Simulation summary

At the HSE06 hybrid DFT level, orthorhombic Cs4Pb2Cl4IBr3 (Amm2) shows a mixing energy relative to Cs2PbCl2Br2 and Cs2PbCl2I2 in the I4/mmm structure of 1.638 meV atom⁻¹.